Task: estimate the r²SCAN result for Cl replacing Se (ClSe) (site 1 of 2) in Zn3Se2Te (space group P3m1) (1/8 substitution).
Answer: ΔE_sub 1.30 eV

Q: What does r²SCAN give for the (100) face of Rh2PtIn (space group I4/mmm) (4.0-Å-thick slab)?
A: The average distance from each atom to its closest neighbor is 2.654 Å, the distance between the top and bottom atomic planes of the slab is 2.698 Å and the smallest interatomic separation is 2.614 Å.

Task: estimate the HSE result for the (10-10) face of Ta2AlC MAX phase (10.6-Å-thick slab).
Answer: calculated band gap 0.00 eV
As measured, bulk Ta2AlC (211 MAX phase, P63/mmc) has a band gap of 0 eV (a metal, no gap).

Q: What does HSEsol give for the (111) face of Sc2Rh6B (space group Fm-3m) (9.1-Å-thick slab)?
A: The density of states within about 0.2 eV of the Fermi energy is 0.556 states/eV per atom.

Task: estimate the MACE-MPA-0 (machine-learned potential) result for ZrSnGeSiO8 (space group Pm).
Answer: bulk elastic modulus 206 GPa

Q: What does HISS give for Cu2CrSe4 (space group I-42m)?
A: The calculated direct band gap is 1.204 eV.

Task: estimate the GGA-PBEsol result for the (101) face of WCo3Al2 (space group P4/mmm) (7.9-Å-thick slab).
Answer: average distance from each atom to its closest neighbor 2.411 Å, distance between the top and bottom atomic planes of the slab 7.083 Å and smallest interatomic separation 2.363 Å

Task: estimate the GGA-PBEsol result for BaSrZnAl (space group R3m).
Answer: density of states within about 0.4 eV of the Fermi energy 0.996 states/eV per atom